DFT results

Compound, Space group, Case, Method, Remark, Result
Si, Fd-3m, "Be on Si's site at the 90° Shockley partial, Burgers vector 1/6⟨112⟩, line along ⟨110⟩, glide plane (111), core structure: glide set, with the single-period reconstruction, one defect per 15.4 Å of line", HSE06 on r2SCAN geometries, "the same calculation in r2SCAN missed its lab check; the clean core has a lower form, which was corrected for", "defect–dislocation binding energy at midgap EF, q = 0 at the core and q = -2 in the bulk, positive for attraction 0.79 eV; binding energy to the dislocation in charge state 0 (positive = attractive) 1.43 eV; binding energy to the dislocation in charge state -1 (positive = attractive) 0.85 eV; binding energy to the dislocation in charge state -2 (positive = attractive) 0.28 eV"
SiC, F-43m, "Si-site W impurity at the Lomer edge dislocation with C core, Burgers vector 1/2⟨110⟩, line along ⟨110⟩, glide plane (001), core structure: 5/7 ring, one defect per 12.3 Å of line", dielectric-dependent r2SCAN hybrid on r2SCAN geometries, "the same calculation in r2SCAN missed its lab check in Si; may be much too strong, as the cell's other dislocations add to the shear; the crystal between the cell's cores is strongly sheared", binding energy to the dislocation in charge state +1 (positive = attractive) 1.15 eV
GaAs, F-43m, "Li_i at the As-terminated core of the 30° Shockley partial, Burgers vector 1/6⟨112⟩, line along ⟨110⟩, glide plane (111), core structure: glide set, with its core atoms paired along the line, one defect per 16.0 Å of line", r2SCAN, "this method missed its lab check in Si; includes the potential of a charged line, which depends on the cell", "defect–dislocation interaction energy, attraction counted as positive, Fermi energy 0.1 eV above the valence band edge -0.04 eV; defect–dislocation interaction energy, attraction counted as positive, Fermi energy 0.65 eV above the valence band edge 0.94 eV"
InP, F-43m, "P-site O at a perfect 60° dislocation with P core, Burgers vector 1/2⟨110⟩, line along ⟨110⟩, glide plane (111), core structure: glide set, with a 5/7 ring and a single period, one defect per 16.7 Å of line", HSE06 on r2SCAN geometries, "the same calculation in r2SCAN missed its lab check in Si; includes the potential of a charged line, which depends on the cell", binding energy to the dislocation in charge state +1 (positive = attractive) 1.90 eV